Calculated properties

[r²SCAN+U] W3Ta2OsGa2Mg2Sr4Ba6O30 (space group P3m1): computed least direct gap = 0.75 eV
[r2SCAN] BaSeO3 (space group Cc), (31-1) surface: surface energy = 0.35 J/m²
[r2SCAN] Sn4Sb (tin antimonide) (space group R-3m): density = 6.85 g/cm³, energy above competing phases = 99 meV/atom, cohesive energy = 3.03 eV/atom, states at Fermi level = 0.44 per eV per atom
[r2SCAN] In6Ga (space group Pbcm): width of the hyperbolic range of photon energy = 0.00 eV, chroma C* = 0.0, lightness L* = 96, redness a* = 0.00, yellowness b* = 0.0, least plasma energy over polarisations = 5.26 eV